Q: What does HSE06 hybrid DFT give for potassium lanthanum sulfide(11-20) (#166) (6.4 Å thick film)?
A: The calculated lowest direct bandgap is 2.814 eV.

Q: What does r2SCAN meta-GGA give for Al2Ge2O7(0 1 0) (#14) (9.6 Å thick film)?
A: The calculated lowest direct bandgap is 3.632 eV.

Task: estimate the HSE06 hybrid DFT result for RbLiGeF6(11-20) (#149) (5.2 Å thick film).
Answer: calculated lowest direct bandgap 8.458 eV

Task: estimate the rVV10 result for a 2D sheet of sodium zirconium chloride (#148) (2-layer stack).
Answer: calculated lowest direct bandgap 3.705 eV

When bulk BaTiO3 (tetragonal, P4mm) is measured, the smallest direct gap is 3.05 eV (single crystal, 298 K, from k^2 extrapolation, optical absorption edge).
Q: What does HSE06 hybrid DFT give for the (001) surface of BaTiO3 (C2/m) (6.0 Å film)?
A: The calculated lowest direct bandgap is 5.029 eV.

Q: What does HSE12s give for pyrite-type lead(IV) oxide(1 1 0) (5.7 Å thick film)?
A: The calculated lowest direct bandgap is 1.080 eV.

Task: estimate the HSE03 result for SnGe2SeTe2(0 1 0) (#8) (6.3 Å thick film) (remark: doubtful: the k-mesh, or the interpolation on it, may be too coarse).
Answer: calculated lowest direct bandgap 0.765 eV

Q: What does HSE06 hybrid DFT give for tetragonal perovskite cesium strontium chloride(1 0 0) (7.8 Å thick film)?
A: The calculated lowest direct bandgap is 6.147 eV.

Q: What does MVS give for vanadium mononitride(1 1 0) (#109) (4.7 Å thick film)?
A: The calculated lowest direct bandgap is 0.256 eV.

Q: What does HSE06 hybrid DFT give for a 2D sheet of CoI3 (#12) (3-layer stack)?
A: The calculated lowest direct bandgap is 1.773 eV and the hole effective mass m_h* harmonically averaged over directions is 0.430 m₀.

Task: estimate the r²SCAN+D3(BJ)-ATM result for Mg2TaN3(1 0 0) (#36) (15.2 Å thick film).
Answer: calculated lowest direct bandgap 3.479 eV

Task: estimate the HSE06+D3 result for a 2D sheet of Bi2Sb4STe8 (#8) (2-layer stack).
Answer: calculated lowest direct bandgap 0.820 eV